When an O atom (bonded to 1 Ga and 3 Zn; 3.12 Å from the defect) at an O vacancy holding two H (charge 0; as two H on metals; the missing O was bonded to 1 Ga and 3 Zn; nearest metals Ga at 1.8 Å, Zn at 2.1 Å, Zn at 2.2 Å, Zn at 3.1 Å and Zn at 3.2 Å) in amorphous Ga-Zn oxide (Ga:Zn = 1:2) is calculated with r2SCAN meta-GGA (remark: such values missed their lab check; a learned potential made the glass; includes a lasting rearrangement of the glass; the sign means little, as η is near 1), the C_Q(¹⁷O) is -1.91 MHz and the quadrupolar asymmetry is 0.97. We ran r2SCAN+rVV10 on a top Sn atom (originally bonded to 6 F) carrying 3 Me2amd (the surface has 3 F fewer; Me2amd = N,N'-dimethylacetamidinate) on (001) SnF<sub>4</sub> surface (periodic surface cell, 1.65 nm² in area) (remark: a state may be metastable) and found that its Bader charge on Sn is 2.35 e, its combined Bader charge of the ligands is -1.03 e, its displacement of the Sn atom away from the surface is 2.75 Å, its shortest Sn-surface bond distance, d<sub>min</sub> is 2.18 Å and its number of remaining Sn–surface bonds is 1. We ran HSE06 + a hydrogenic model with r2SCAN's band mass on substitutional lithium on the antimony site in BiSbTe<sub>3</sub> (space group P2/m) (ordered alloy) (remark: an unsure finite-size correction; spin-orbit coupling matters here, and is left out; this method missed its lab check) and found that its (0/-) level relative to the valence band maximum is 0.00 eV, its (0/-) level's depth below the conduction band minimum is 0.63 eV, its (-/2-) level relative to the valence band maximum is 0.00 eV and its (-/2-) level's depth below the conduction band minimum is 0.63 eV. We ran RPBE ΔSCF on r2SCAN+rVV10 geometries on a C atom (in C5H14NSi; bonded to 3 H and N) of reacted SiMe3(NMe2) (split into C5H14NSi (on Ti) and H (on Ti)) on bare Ti(0001) (coverage 0.84 per nm²) (remark: not checked against measurements; other products may be lower) and found that its core-level C 1s binding-energy shift (relative to C bonded to 3 H and N in gaseous SiMe3(NMe2), after adding the adsorbate-free surface's work function) is -0.93 eV. When an O atom (bonded to 2 In and 1 Ga; 2.48 Å from the defect) at interstitial H (charge +1; as a hydroxyl; nearest metals Ga at 2.5 Å, In at 2.6 Å, In at 2.8 Å, In at 3.1 Å and In at 3.3 Å) in a-In–Ga–Zn–O with cation ratio In:Ga:Zn = 3:2:1 is calculated with HSE06 on r2SCAN geometries (remark: such values missed their lab check; a learned potential made the glass), the C_Q(¹⁷O) is 5.53 MHz. When a Si atom (bonded to 3 O at 1.61 to 1.63 Å and 1 Si at 2.33 Å; 1.2 Å from the defect's centre; 2.3 Å into the amorphous SiO2 from the interface) at an O vacancy (charge 0; 2.5 Å into the amorphous SiO2 from the interface) in a stack of SiO<sub>2</sub> on (111)-oriented Si is calculated with r2SCAN ΔSCF on HSE06 geometries (remark: atoms' shifts narrowly missed their lab check; one small model of the interface; the frozen core made Si's shifts 12% too large in test molecules), the Si 2p chemical shift relative to the same atom in the absence of the defect is -0.74 eV. When As-doped Σ7 (21-30)[0001] symmetric tilt grain boundary of hcp Ru (1 solute atom per 0.61 nm²) is calculated with r2SCAN meta-GGA (remark: only its sign was checked against measurements; the host has moments that may be an artifact), the change in Griffith work of interfacial separation per solute atom (Rice-Wang, negative if embrittling), solute at the energetically preferred site on either fracture surface is -1.77 eV and the change in work of separation per unit area (solute at its most stable site on either fracture surface) is -0.46 J/m². We ran GGA-PBEsol on Zr substituting for Ta at a ⟨100⟩ edge dislocation in tantalum metal (space group Im-3m) (b = ⟨100⟩, ξ ∥ ⟨011⟩, (011) glide plane, defect repeated periodically every 9.3 Å along the line) (remark: the same calculation in r2SCAN missed its lab check) and found that its defect–dislocation interaction energy, with attraction counted as positive is 1.23 eV. When the reaction MoNBr2* + H* → MoNBr* + HBr* on Mo/N-terminated β-Mo2N(001) is calculated with optB88-vdW//rev-vdW-DF2 (remark: this method puts whole depositions too far uphill), the reaction energy for separately adsorbed reactants and products is 1.71 eV. When the aqueous cleavage of the Si-O bond of Si(OSiH3)2(OH)-OH (a cluster model of SiO2) by HO2⁻ (keeping its O-O bond) (3 further explicit waters, etchant at 1 mol/L, associative path) is calculated with ωB97M-V/SMD//B3LYP-D4 (remark: this method missed its lab check; the change with temperature is unreliable), the overall free-energy barrier ΔG‡ (80 °C, largest climb from the reactants or any earlier minimum) is 66.5 kJ/mol and the log10 k (Eyring, per bond, k in s⁻¹, 80 °C, 1 M etchant) is 3.0. When a pair made of substitutional tin on the silicon site and substitutional sulfur on the oxygen site in low quartz (silicon dioxide) (spin-polarized, total moment 0 μB at charge state +2 and 1 μB at charge state +1, not the lowest-energy structure but a metastable one at charge state +2) is calculated with HISS (remark: it has rearranged away from the named sites; one charge is never the lowest (negative U); a lower electronic state was found; such values missed their lab check), the vertical emission energy for radiative capture of an electron by the defect in charge state +2 is 4.02 eV and the vertical hole photoionization energy of the defect in charge state +2 is 4.95 eV. We ran HSE06 ΔSCF on r2SCAN geometries on a Ga atom (with a share of the trapped electrons; neighbours O at 1.89, 1.93 and 1.94 Å; nearest metal Zn at 2.36 Å; 2.61 Å from the defect) at interstitial H (charge -1; as a hydroxyl; nearest metals Zn at 2.4 Å, Ga at 2.4 Å, Ga at 2.6 Å, Ga at 2.8 Å and Zn at 3.1 Å) in a-In–Ga–Zn–O with cation ratio In:Ga:Zn = 1:3:6 (remark: not checked against measurements; a learned potential made the glass; metals trap two of the electrons, and in HSE06 such forms are almost never as stable as charge +1; without the cell's charged background, about 0.2 eV higher per unit of positive charge) and found that its Ga 2p XPS binding energy shift vs. the mean over Ga atoms in the defect-free film is -0.64 eV. We ran DD-PBE0 on HSE06 geometries on a pair made of a nitrogen-site vacancy and substitutional hafnium on the silicon site in β-trisilicon tetranitride (space group P6<sub>3</sub>/m) (charge 0, spin 1/2, on the N site with 3 Si at a mean 1.73 Å, about Cs symmetry, nucleus: Hf with 4 N at 2.01 to 2.74 Å, part of the defect and with the most spin) (remark: hardly checked against measurements for such a metal; the orbital term is left out, and may be large; the isotropic part lacks core polarization) and found that its A<sub>iso</sub>(¹⁷⁷Hf) is -4.99 MHz and its axial part (A∥ − A<sub>iso</sub>)/2 of the ¹⁷⁷Hf hyperfine tensor is 12.8 MHz. We ran PBEsol at r2SCAN's lattice on a vacancy of Ga next to interstitial H in CuAu-I ordered InGaAs2 (space group P-4m2) (In and Ga in alternate (001) planes (the real alloy is mostly random), charge -2, Cs symmetry) and found that its H–As bond length at the defect (64-site supercell, single k-point) is 1.534 Å. When B on Ga's site next to a vacancy of N in wurtzite GaN (space group P63mc) (net spin 1 μB at charge +2 and 0 μB at charge +1, in a metastable form at charge +1) is calculated with r2SCAN + one-dimensional multiphonon theory with HSE06 coupling (remark: one charge is never the lowest (negative U); such values missed their lab check badly, and real capture can be far faster), the hole trapping cross-section at 300 K, direct multiphonon mechanism, trap charge +1 before capture is 2.2e-20 cm². We ran HSE06 + a hydrogenic model with r2SCAN's band mass on As on Te's site in Bi3SbTe6 (space group R-3m) (an ordered alloy, on the 6c site with 3 Bi neighbours at a mean 3.07 Å) (remark: spin-orbit coupling matters here, and is left out; this method missed its lab check) and found that its (0/-) level relative to the valence band maximum is 0.00 eV and its (0/-) level's depth below the conduction band minimum is 0.72 eV.